When the reaction SiMe2(nBu)(NMe2) → C8H20NSi* + H* (by C-H scission; SiMe2(nBu)(NMe2) = butyl(dimethylamino)dimethylsilane) on bare Mo(110) (1.12 nm² cell, gas at 10 Pa) is calculated with transition-state theory on optB88-vdW//r²SCAN+rVV10 (remark: r2SCAN+rVV10 missed its lab check on sticking probabilities; assumes that the H is carried off; crowded by its periodic images), the log10(net TOF / s⁻¹) at 150 °C, without competing reactions is 4.3, the log10(net TOF / s⁻¹) at 250 °C, without competing reactions is 4.3, the log10(net TOF / s⁻¹) at 350 °C, without competing reactions is 4.2 and the log10(net TOF / s⁻¹) at 450 °C, without competing reactions is 4.0.

We ran r²SCAN on r²SCAN+rVV10 geometries on intact adsorbed benzaldehyde on Ru(0001) slab with an ordered (2×2) overlayer of O adatoms in threefold hcp positions (¼ monolayer) (coverage 0.99 × 10¹⁴ cm⁻²) (remark: a bond of the surface opens) and found that its work function (WF) of the surface with the adsorbed species is 4.46 eV.

We ran r²SCAN+rVV10 on a substrate-free HfO2 film 8 cation layers thick, cut parallel to the (110) plane of the monoclinic P21/c crystal (surface excess of 1 O per 38 Å² on each side, as peroxo species) (remark: not checked against measurements; rough) and found that its singlet-to-triplet excitation energy is 3.5 eV.

We ran rev-vdW-DF2 on BCl3 adsorbed on the Cu (111) facet (remark: this method missed its lab check) and found that its adsorption energy E_ads (negative = bound) is -0.41 eV and its formation energy E_f with respect to gaseous HCl, BH3 and H2 is -2.82 eV.

We ran B2GP-PLYP-D3(BJ)//ωB97X-D3(BJ) on the gas-phase dissociative electron attachment e⁻ + SnCl2(OMe) → SnCl(OMe) + Cl⁻ (remark: not checked against measurements) and found that its thermochemical threshold Eth(0 K) is -1.83 eV.

We ran r²SCAN on r²SCAN+rVV10 geometries on a surface Si atom (bonded to H and 2 Si, and to C of the adsorbate; 1.4 Å below the adsorbate-free surface's top heavy atom) beside reacted CO2 (inserted into a surface Si-Si bond) on Si(100)-(2×1) with one OH and one H coadsorbed on each dimer in a non-alternating arrangement along the row (coverage 0.85 × 10¹⁴ cm⁻²) (remark: other products may be lower) and found that its Si Bader charge (ground state) is 1.21 e and its Bader charge on core-ionised Si, counting the hole's positive charge is 0.04 e.

When the reaction O-H* + Hf(MeCp)2Me(OMe) → O-Hf(MeCp)2(OMe)* + CH4 (Hf(MeCp)2Me(OMe) = methoxo(methyl)bis(methylcyclopentadienyl)hafnium) at a full inhibitor layer of trimethoxy(propyl)silane (bound by Si(nPr)(OMe)3 + H* → SiC5H13O2* + CH4O; 2.8 per nm²) on a-SiO2 with a surface OH coverage of 4.1 per nm² (1.45 nm² surface unit cell, gas-phase pressure of 10 Pa) is calculated with transition-state theory on rev-vdW-DF2//r²SCAN+rVV10 (remark: not checked against measurements; a structure isn't fully relaxed; from a constrained structure, not a true saddle; one patch of a glass that a learned potential made; the slab has a lower form; with estimated vibrations), the log10 of the rate constant from the adsorbed state in s⁻¹ at 250 °C is -31.1.

When a free-standing α-PbO2-type (Pbcn) TiO2(110) slab with 4 cation layers (clean slab, indexed to a 4.5 × 5.5 × 4.9 Å bulk cell) is calculated with one-shot HSE06 on r²SCAN+rVV10 orbitals and geometries (remark: this method missed its lab check; the k-mesh can miss a band edge), the ionization energy (IE) from the bulk VBM to the mean vacuum level of the two faces is 8.16 eV.

We ran r²SCAN on r²SCAN+rVV10 geometries on the reaction Si-O + HF → Si-F + H-O of one molecule with one Si-O bond in a-SiOCN containing 11 at.% H (Si40O40N18C10H14 cell) (lowest located in a site search for this bond type) (remark: barely checked against measurements; the glass is a bond-switching model; probably about 0.2 eV too low, to judge by coupled cluster on molecules) and found that its ETS (vs. free gas + empty glass) is 0.25 eV.

We ran LAK on r²SCAN geometries on an O atom (bonded to 2 In and 1 Ga at 1.83 to 2.12 Å) in amorphous oxide with a metal composition of In:Ga:Zn = 5:1:3 (melt-quench model no. 2, without defects) (remark: such values missed their lab check; a learned potential made the glass) and found that its ¹⁷O quadrupolar coupling constant C_Q is 4.29 MHz.

We ran r2SCAN on an O atom (bonded to 1 In and 2 Ga; 3.92 Å from the defect) at interstitial H (charge -1; as a hydroxyl; nearest metals Zn at 2.4 Å, Zn at 2.4 Å, Ga at 2.5 Å, In at 2.9 Å and Ga at 2.9 Å) in amorphous InGaZnO4 of low density (5.53 g/cm³) (remark: such values missed their lab check; a learned potential made the glass; metals trap two of the electrons, and in HSE06 such forms are almost never as stable as charge +1; includes a lasting rearrangement of the glass) and found that its ¹⁷O quadrupolar coupling constant C_Q is 4.43 MHz and its electric field gradient asymmetry parameter is 0.38.

We ran PBE0-D3(BJ)//ωB97X-D3(BJ) on Br⁺ fragment ion production via e⁻ + VOBr2 → VOBr + Br⁺ + 2e⁻ in the gas phase (remark: not checked against measurements) and found that its thermochemical threshold Eth(0 K) is 15.11 eV.

When the gas-phase dissociative ionization e⁻ + IrO2F2 → IrO2F⁺ + F + 2 e⁻ is calculated with B2GP-PLYP-D3(BJ)//ωB97X-D3(BJ) (remark: not checked against measurements; spin-contaminated), the thermochemical threshold Eth(0 K) is 13.02 eV.

When the MoSi2(110) surface step SiH3(a) → SiH2(a) + H(a) (tetragonal phase, Mo/Si-terminated) is calculated with RPBE//rev-vdW-DF2 (remark: not checked against measurements), the ΔrE for separately adsorbed species is -0.18 eV.

We ran ωB97M-V//PBE0-D3(BJ) on the gas-phase reaction Co(iPrCp)2 → Co(iPrCp) + iPrCp (remark: not checked against measurements; a ground state's spin is unsure) and found that its DH_298 (bond dissociation enthalpy) is 356.4 kJ/mol, its ΔG_rxn at 298 K and 1 bar is 287 kJ/mol, its ΔG_rxn at 500 K and 1 bar is 239 kJ/mol and its ΔG_rxn at 700 K and 1 bar is 192 kJ/mol.

When an Y substitutional in diamond-cubic Ge (Fd-3m) (relaxed off-site Y configuration, +1 charge state) is calculated with HSE06 (remark: from a small supercell, whose images affect the defect strongly; rough, as an atom is too loosely held to be harmonic), the minimum principal value of the onsite force-constant tensor Φii of the yttrium atom is 4.1 eV/Å², the intermediate principal value of the onsite force-constant tensor Φii of the yttrium atom is 6.3 eV/Å² and the on-site spring constant k_max of yttrium in the direction of greatest stiffness is 12.9 eV/Å².

We ran HSE06 ΔSCF on r²SCAN+rVV10 geometries on an S atom (in CH3O3S; bonded to 3 O and C; accepting 2 H bonds from O) of the adsorbed product of the step OH* + MeSO3H → O3SMe* + H2O on (0001)-oriented α-Al2O3 with its surface hydroxylated to 15.3 bridging OH per nm² (coverage 0.73 × 10¹⁴ cm⁻²) (remark: not checked against measurements; the product may have lower forms) and found that its S 2p3/2 CLS (ref.: S bonded to 3 O and C in MeSO3H gas) is -2.16 eV.

We ran scalar-relativistic r²SCAN on a neutral Kr atom interacting with a neutral Tl atom in vacuum (lowest state found, referenced to the free atoms) (remark: not checked against measurements) and found that its interatomic potential at 0.8 Å is 668.1 eV, its interatomic potential at 0.9 Å is 414.0 eV and its interatomic potential at 1 Å is 261.7 eV.

When an O atom (bonded to 2 In and 1 Ga; 3.42 Å from the defect) at an O vacancy holding two H (charge +2; as one H on metal and a hydroxyl; the missing O was bonded to 1 In and 2 Ga; nearest metals Ga at 1.7 Å, Ga at 2.2 Å, In at 2.4 Å, In at 3.2 Å and Ga at 3.4 Å) in amorphous indium-gallium oxide (3:1 In:Ga) is calculated with r2SCAN (remark: such values missed their lab check; a learned potential made the glass; includes a lasting rearrangement of the glass), the ¹⁷O quadrupolar coupling constant C_Q is 5.50 MHz and the electric field gradient asymmetry parameter is 0.50.

When an (010)-oriented 180° domain boundary in polar orthorhombic Hf0.821Y0.089Nb0.089O2, space group Pca2_1 (tetragonal mode changing sign across the wall, no offset between polar layers, locally Pbca, one random occupation of a 168-site cell) is calculated with r²SCAN on r²SCAN+rVV10 geometries (remark: not checked against measurements), the domain wall energy density is -26 mJ/m² and the mean barrier for the wall to move one step, held flat (with oxygen crossing the cation plane) is 277 mJ/m².

We ran B2GP-PLYP-D3(BJ)//ωB97X-D3(BJ) on the gas-phase dissociative electron attachment e⁻ + InEtCl → InCl + C2H5⁻ (remark: not checked against measurements) and found that its thermochemical threshold Eth(0 K) is 0.72 eV.

When (Y, Sb) co-doped rutile TiO2 with 1 Y and 1 Sb on Ti sites in 8 formula units (most stable of the configurations tested, unstressed C2/m structure) is calculated with r²SCAN+rVV10 (remark: not checked against measurements), the calculated bandgap is 2.56 eV.

When an Au substitutional on Ge in GeSi3 (P-4m2) (atomically ordered alloy) is calculated with HSE06 (remark: this method missed its lab check on levels), the ZPL energy for hole capture by the -1 charge state is 0.55 eV, the relaxation energy for hole capture in charge state -1 is 0.13 eV, the average phonon energy ⟨ħω⟩ for hole trapping at a defect of charge -1 is 31 meV, the S (Huang–Rhys, lower bound) for h⁺ capture at q = -1 is 4.0, the ΔEb (classical, nonradiative hole capture, q = -1) is 0.35 eV and the free-to-bound emission peak (radiative hole capture, initial q = -1) is 0.42 eV.

We ran PBEsol on the band of the O-H stretch of weakly hydrogen-bonded OH bonded to Al (the higher in wavenumber of 2 such; one mode per cell) on (0001) surface of AlN with three quarters of the outermost aluminum atoms bonded to OH and the remainder to H2O (slab model with a cell area of 1.0 nm²) (remark: not checked against measurements; the slab has an unscreened polarization field; rough, from few k-points) and found that its in-plane infrared intensity Ix + Iy per cell is 77 km/mol.

We ran ωB97M-V//ωB97X-D3(BJ) on the gas-phase dissociation SiF4(PMe3) → SiF4 + PMe3 (remark: not checked against measurements) and found that its BDE at 0 K is 0.19 eV.

We ran r²SCAN with semicore states on an O atom (bonded to 2 Ga and 1 Zn at 1.80 to 2.03 Å) in amorphous oxide with a metal composition of In:Ga:Zn = 1:3:2 (melt-quench model no. 4, without defects) (remark: such values missed their lab check; a learned potential made the glass) and found that its ¹⁷O quadrupolar coupling constant C_Q is 6.11 MHz.

When an isolated pair of neutral Au and Pb atoms (lowest electronic state found, spin-unrestricted) is calculated with scalar-relativistic r²SCAN, the expectation value of S² at a separation of 0.45 Å is 0.75, the expectation value of S² at a separation of 0.5 Å is 0.75, the expectation value of S² at a separation of 0.6 Å is 3.76, the expectation value of S² at a separation of 0.7 Å is 0.76, the expectation value of S² at a separation of 0.8 Å is 0.75 and the expectation value of S² at a separation of 0.9 Å is 0.75.

When the gas-phase electron-impact dissociative ionization BH(CO) + e⁻ → CO⁺ + BH + 2e⁻ is calculated with ωB97M-V//ωB97X-D3(BJ) (remark: not checked against measurements; unsure, as CCSD(T) disagrees), the thermochemical threshold Eth(0 K) is 16.14 eV.

We ran detailed balance with unit sticking on rev-vdW-DF2 on CH3CH2CH2CH3 adsorbed on the Rh (211) facet (remark: this method missed its lab check on binding energies) and found that its lg(k_des/s⁻¹) at T = 200 °C is 8.5, its lg(k_des/s⁻¹) at T = 300 °C is 9.7 and its lg(k_des/s⁻¹) at T = 400 °C is 10.5.

When P substituting for Co at the coincidence interface of Si-terminated CoSi2(111) with Ti(0001) (in place of cobalt at 1.6 Å from the interface, solute coverage of one atom per 0.86 nm², 7 surface cells matched to 12, twisted by 10.9°, titanium under -2.2% and -2.2% strain) is calculated with r2SCAN (remark: not checked against measurements; an idealized interface, with no sites tried inside the Ti; the partner has distorted; the host has moments that may be an artifact; the interface was relaxed in a higher electronic state), the E_seg vs. substitutional solute in bulk CoSi2 (E_seg < 0: segregation favored) is -0.05 eV.

We ran r²SCAN on HSE06 geometries on a Cl–vacancy defect pair (Cl_O–v_O) in baddeleyite (ZrO2) (charge -2, spin 1/2, on the O site with 4 Zr at a mean 2.21 Å and the O site with 3 Zr at a mean 2.09 Å, about C1 symmetry, nucleus: Zr with 6 O at 2.06 to 2.26 Å, 3.47 Å from the atom with the most spin) (remark: hardly checked against measurements for such a metal; much of the isotropic part may be the PAW potential's error; the isotropic part is numerically unsure by about 3 MHz; the orbital term is left out, and may be large; the isotropic part lacks core polarization; in a test radical the isotropic part was over 25% off the all-electron value) and found that its ⁹¹Zr isotropic hyperfine coupling constant is -15.1 MHz.

When substitutional sulfur on the tungsten sublattice of an unsupported 2H-WS2 monolayer at 2% tensile biaxial strain is calculated with r²SCAN+rVV10 + SOC (remark: such values missed their lab check), the (0/+) donor level above the valence band is -0.17 eV, the (0/+) donor level below the conduction band is 1.59 eV, the CTL (+1/0) w.r.t. vacuum is -5.96 eV, the (-/0) acceptor level above the valence band is 1.29 eV, the (-/0) acceptor level below the conduction band is 0.14 eV and the CTL (0/-1) w.r.t. vacuum is -4.50 eV.